Calculated properties

Within PBEsol on rescaled r²SCAN geometries, the point defect Cl_{i} in Ru2Al3 (I4/mmm) (at 1 bar Cl2, assuming no compound formation) (remark: not checked against measurements) is found to have a log10 of the solubility in Cl atoms per host atom (100 °C) of -57.9, a log10 of the solubility in Cl atoms per host atom (400 °C) of -34.5 and a log10 of the solubility in Cl atoms per host atom (800 °C) of -23.6. The point defect Cl_{i} in OsAl (Pm-3m) (p(HCl) = p(H2) = 1 bar, assuming no compound formation) was studied in RPBE on rescaled r²SCAN geometries (remark: not checked against measurements), where its log10 of the solubility in Cl atoms per host atom (100 °C) equals -101.3, its log10 of the solubility in Cl atoms per host atom (400 °C) equals -58.5 and its log10 of the solubility in Cl atoms per host atom (800 °C) equals -38.6. Within PBEsol on rescaled r²SCAN geometries, the point defect Cl_{i} in TaN (P-62m) (kick-out configuration with Cl on the N site, in equilibrium with 1 bar Cl2, provided no compound precipitates) (remark: not checked against measurements; the small cell strains the interstitial, raising its energy) is found to have a log10 of the solubility in Cl atoms per host atom (100 °C) of -91.7, a log10 of the solubility in Cl atoms per host atom (400 °C) of -53.0 and a log10 of the solubility in Cl atoms per host atom (800 °C) of -34.9. Within r²SCAN+rVV10 on rescaled r²SCAN geometries, interstitial Cl in Ta2N (P-31m) (Cl takes a site of N and pushes that atom out, under 1 bar each of HCl and H2, if no compound forms) (remark: not checked against measurements; the lowest interstitial has a host atom off its site, which may take a high barrier to reach) is found to have a log10 of the solubility in Cl atoms per host atom (100 °C) of -88.5, a log10 of the solubility in Cl atoms per host atom (400 °C) of -51.6 and a log10 of the solubility in Cl atoms per host atom (800 °C) of -34.4.